Calculated properties

According to PET-MAD-S 1.6 (machine-learned potential), ordered K<sub>0.5</sub>Li<sub>0.5</sub>Se<sub>3</sub>At (#146) has a lowest zone-centre optic mode frequency (negative when imaginary) of -71.54 cm-1. At the LDA level, CoAsS (cobalt sulfarsenide) (#31) shows a lowest zone-centre optic mode frequency (negative when imaginary) of 161.9 cm-1. At the r²SCAN level, YNbO4 (F-43m) shows a lowest zone-centre optic mode frequency (negative when imaginary) of 47.36 cm-1, a one-third of the trace of the high-frequency dielectric tensor of 2.224, a long-wavelength refractive index n<sub>∞</sub> averaged over polarisation directions of 1.492 and an optical anisotropy Δn (n<sub>e</sub> − n<sub>o</sub>) of 0.000. According to GGA-PBEsol, Cs<sub>2</sub>KInBr<sub>4</sub> (#10) (at 6 GPa) has a lowest zone-centre optic mode frequency (negative when imaginary) of -37.41 cm-1, a one-third of the trace of the high-frequency dielectric tensor of 4.016 and a long-wavelength refractive index n<sub>∞</sub> averaged over polarisation directions of 2.004.